r²SCAN+SOC gives the (11-20) surface plane of rhombohedral BaZrP2 in #166 (7.8 Å film) an electron affinity of 2.9 eV.
DFT-PBEsol predicts that the (11-20) surface of BaSrBiAt in R3m (5.0 Å film) has an electron affinity of 2.6 eV.